[DFT (r2SCAN)] wurtzite AlN with silicon substituted on 18.8% of cation sites and a compensating cation-vacancy concentration of 6.25% of cation sites, stress-free, one quasi-random Al36Si9N48 cell, uniform polarization reversal through the layered hexagonal structure (remark: the same calculation in r2SCAN+rVV10 missed its lab check; real films switch at far lower fields): intrinsic coercive field from the path's steepest slope (forward) = 32.3 MV/cm, intrinsic coercive field from the path's steepest slope (backward) = 33.5 MV/cm